Calculated properties

## non-crystalline Al$_2$O$_3$ layer over a non-crystalline InGaZnO$_4$ underlayer, Zn atom (bonded to 5 O at 1.94 to 2.29 Å; 3.4 Å from the defect's centre; 0.5 Å into the amorphous InGaZnO4 from the interface) at C on O's site with added H (charge +5; 2.7 Å into the amorphous InGaZnO4 from the interface) in a stack
HSE06 ΔSCF results
remark: atoms' shifts narrowly missed their lab check; one small model of the interface; includes a wider rearrangement of the stack; atoms move off their sites
core-level Zn 2p binding-energy shift (relative to the mean line inside the amorphous InGaZnO4 without the defect): 1.68 eV

## decomposition of adsorbed SiCl₂CH₃ to adsorbed SiClCH₃ and adsorbed Cl on silicon-terminated HfSi(210) (indexed with b < c < a)
harmonic transition-state theory on r²SCAN+rVV10//rev-vdW-DF2 results
remark: the same calculation in rev-vdW-DF2 missed its lab check on barriers
log10 of the forward rate constant in s⁻¹ (200 °C): 11.7
log10 of the forward rate constant in s⁻¹ (300 °C): 12.0
log10 of the forward rate constant in s⁻¹ (400 °C): 12.1
log10 of the backward rate constant in s⁻¹ (300 °C, per site at unit coverages): 9.3

## parallel bilayer WSi$_2$N$_4$, AbBcBbA BcCaCcB → AbBcBbA CaAbAaC sliding, biaxially strained by -4%, stacking written from the bottom layer up, anion sites capitalized
DFT (LDA) results
remark: not checked against measurements
lattice constant (fixed at the lone layer's with this strain): 2.770 Å
change in the electrostatic potential step (vacuum above minus below): -165.1 mV
switchable 2D polarization (half the magnitude of the change in the vertical dipole per area): 0.731 pC/m
sliding barrier: 6.64 meV per unit cell
sliding barrier per area: 1.000 meV/Å²
peak interlayer shear stress: 315 MPa

## H interstitial in amorphous In-Sc-O (In:Sc = 5:1), per-site values, averaged
hybrid DFT (HSE06) results
remark: a learned potential made the glass; probably too shallow; leaves out levels buried in the valence band, so may be too shallow
filled Kohn-Sham level of H relative to the conduction band minimum (charge -1): -2.03 eV

## wurtzite aluminium nitride (No. 186), C$_{N}$-C$_{N}$ complex, charge +3, spin 1/2, about Cs symmetry, nucleus: Al with 3 N at 1.81 to 2.19 Å, 2 C at 1.93 to 2.24 Å and 2 Al at 2.61 Å, 2.24 Å from the atom with the most spin
hybrid DFT (HSE06) results
remark: the sign means little, as η is near 1
quadrupole coupling eQVzz/h of ²⁷Al: -20.0 MHz
field-gradient asymmetry η: 0.98

## an extra B atom in amorphous WSi2, in one cell, at the most stable site, with nearby atoms Si 1.97, Si 2.04, Si 2.10, W 2.24, W 2.25, W 2.32 Å away
DFT (r2SCAN) results
remark: a learned potential made the glass
Bader charge of B: -1.54 e
rough partial volume of B: 8.7 Å³
largest displacement of a host atom (one of Si): 0.98 Å

## amorphous 2:1:2 indium-gallium-zinc oxide, O atom (bonded to 2 Ga and 1 Zn; 3.00 Å from the defect) at an O vacancy (charge +2; the missing O was bonded to 2 In, 1 Ga and 1 Zn; nearest metals Zn at 2.0 Å, Ga at 2.5 Å, In at 2.6 Å, In at 2.7 Å and Ga at 2.8 Å)
DFT (r2SCAN) results
remark: not checked against measurements; a learned potential made the glass; without the cell's charged background, about 0.2 eV higher per unit of positive charge; with the core hole its sign may differ
initial-state O 1s binding-energy shift (relative to its element's mean in the defect-free film): 0.41 eV
initial-state O 1s binding-energy shift (relative to the same atom without the defect): 0.13 eV

## oxygen vacancy with an added nitrogen atom near the interface of orthorhombic Hf$_{0.5}$Zr$_{0.5}$O$_2$(100) deposited on amorphous SiO$_2$, offset 0.7 Å from interface no. 1 toward the interior of the orthorhombic Hf$_{0.5}$Zr$_{0.5}$O$_2$
DFT (r2SCAN) results
remark: one site in one model; a lower state of another sort isn't counted; not checked against measurements
binding energy (positive if bound) relative to a free N atom (Fermi level at mid-gap of orthorhombic Hf0.5Zr0.5O2): 3.05 eV

## clean InP(110) surface with an adsorbed Pt_2 cluster, lowest-energy structure found, surface reactions included
rev-vdW-DF2 results
remark: the same calculation in r2SCAN+rVV10 missed its lab check; may include a change of the surface itself; an atom lies within the surface; it reacts with the surface, and a lower structure may well be missing
energy per atom relative to the bulk metal: 0.16 eV

## boron nitride (No. 216), V$_{B}$-Si$_{B}$ complex, charge +1, spin 3/2, about Cs symmetry, nucleus: Si with 4 N at 1.65 to 1.71 Å, part of the defect, 4.03 Å from the atom with the most spin
PBEsol on HSE06 geometries results
net spin on the atom (in its Voronoi cell): 0.007 electrons

## hydroxylated wurtzite ZnO(0001), with 5.6 bridging OH per nm², surface Zn atom (bonded to 4 O; 1.3 Å below the adsorbate-free surface's top heavy atom; one of 4 alike) beside intact adsorbed HfCp(NMe2)3, coverage 0.92 per nm²
r²SCAN on r²SCAN+rVV10 geometries results
remark: the slab has an unscreened polarization field; partly dissociated, with a bond stretched by over 18%; a bond of the surface opens
Bader charge of Zn (ground state): 1.29 e

## zircon-type hafnium(IV) silicate, substitutional vanadium on the hafnium site, charge 0, spin 1/2, about D2d symmetry, nucleus: O with 1 Si at 1.63 Å, 1 Hf at 2.11 Å and 1 V at 2.17 Å, 2.17 Å from the atom with the most spin, mean of 4 alike
r²SCAN on HSE06 geometries results
quadrupole coupling eQVzz/h of ¹⁷O: 3.82 MHz
net spin on the atom (in its Voronoi cell): -0.026 electrons